At the PBEsol level, Cd2STe (R3m) (at 1.5 GPa) shows a change in volume of -2.837 %.
According to PBEsol, Zr4AlN3 (P63/mmc) (at 7.5 GPa) has a change in volume of -3.551 %.
According to PBEsol, PdTe2 (P-3m1) (at 3 GPa) has a change in volume of -3.878 %.
At the PBE level, Ba3Zr2S4Te3 (I4mm) (at 4 GPa) shows a change in volume of -8.447 %.
According to PBEsol, GeSi3 (P3m1) (at 0.5 GPa) has a change in volume of -0.555 %.
According to rev-vdW-DF2, GeSi2C2 (R3m) (at 1.5 GPa) has a change in volume of -1.459 %.
At the PBEsol level, ScAlO3 (R32) (at 4 GPa) shows a change in volume of -1.820 %.
At the r2SCAN level, rutile VO2 (P42/mnm) (at 2.5 GPa) shows a change in volume of -0.934 %.
According to PBE+D3(BJ), YPbPI2 (P-6m2) (at 2 GPa) has a change in volume of -9.033 %.
At the rev-vdW-DF2 level, CrPC (R-3m) (at 1 GPa) shows a change in volume of -1.236 %.
At the LDA level, La2ScAlO6 (P4/mmm) (at 3 GPa) shows a change in volume of -1.437 %.
According to PBEsol, CoCuIn2 (P-6m2) (at 9 GPa) has a change in volume of -7.256 %.